Computed values

ZnSe, doped with 10^18 cm⁻³ Li, grown at 500 °C with anion share 1 was studied in VASP (PBEsol with hybrid band edges), where its log10 of the free hole concentration p in cm⁻³ equals 14.68, its log₁₀ of the charge carried by compensating defects in e per cm³ equals 17.67 and its chemical potential excess over saturation equals -0.161 eV.

Within r2SCAN, B4 Ga2 Mg2 Nb1 (space group P-3m1, No. 164) is found to have a heat of formation of -0.34 eV atom⁻¹.

The (101) surface of LaIrGa (space group Pnma) was studied in learned potential, on a structure that it relaxed and DFT didn't, where its adsorption energy of atomic carbon with the structure optimized and evaluated by a machine-learning potential equals 2.12 eV, its adsorption energy of atomic oxygen with the structure optimized and evaluated by a machine-learning potential equals -1.83 eV and its carbon adsorption energy minus oxygen adsorption energy with structures relaxed and evaluated by a machine-learning potential equals 3.95 eV.

Br1 Eu2 Ir2 (space group P-6m2, No. 187) was studied in r2SCAN, where its heat of formation equals -1.11 eV atom⁻¹.

A (11-1) slab of Ba2 Pb1 Pd2 (space group C2/c, No. 15) was studied in r2SCAN, where its work function equals 2.60 eV.

InP containing 1×10¹⁵ cadmium atoms per cm³ and subjected to +0.5% strain was studied in effective-mass theory with HSE06 parameters, where its rms radial extent equals 2.51 nm.

Bi1 O8 V2 Y1 (space group I-4m2, No. 119) was studied in r2SCAN, where its cell volume per atom equals 13.8 Å3/atom.

Within RPBE, a (001) slab of In1 Pt2 Sn1 (space group Pmmn, No. 59) is found to have a DFT-RPBE adsorption energy E<sub>ads</sub> of C of 4.41 eV, an adsorption energy of CH<sub>3</sub> calculated with the RPBE functional of 0.87 eV and a ΔE(*C) − ΔE(*CH<sub>3</sub>) (GGA-RPBE) of 3.54 eV.

Within r²SCAN+rVV10, K4 P2 Zn1 (space group R-3m, No. 166) is found to have a total magnetic moment per atom of 0.00 μ_B/atom.

Within r2SCAN, Ir3Ge5Si2 (space group I4/mmm) is found to have a heat of formation of -0.26 eV atom⁻¹.

HfZrSb (space group I4/mmm) was studied in r2SCAN, where its cell volume per atom equals 22.3 Å3/atom.

α-quartz SiO2 (space group P3221) was studied in r2SCAN, where its r2SCAN-calculated ε<sub>inf</sub> equals 2.38. When it is measured, the electronic permittivity is 2.4 (α-quartz).